- Si(111) with each topmost Si atom capped by a single H, band of the Si-Si stretch of Si bonded to three C and Si (mixed with the motion of the slab's own bonds; one mode per cell) at the reacting site after the step Si-H* + SiMe3(NMe2) → Si-SiMe3* + HNMe2, cell covering 1.2 square nanometres: rev-vdW-DF2 (remark: not checked against measurements; the product may have lower forms; less sure, as it couples to atoms that were held) infrared intensity (per cell, field normal to the surface) 0.5 km/mol